Computed values

At the r²SCAN+rVV10 level, a loss peak (mostly the umbrella of CH3 bonded to Al) in the infrared difference spectrum (after less before, reacting groups only, field normal to the surface, 20 cm-1 line width) of the step O-H* + O-AlMe2* → (O)2AlMe* + CH4 (earlier: AlMe3 monomer binds at O-H and loses Me as CH4) on amorphous InGaZnO4 surface model (OH coverage = 6.9 nm⁻²) (A_cell = 1.2 nm²) (remark: not checked against measurements; one small patch, and a learned potential made the glass; noisy force constants; the product may have lower forms) shows an I_IR lost per cell (one line of equal height) of 9.7 km/mol.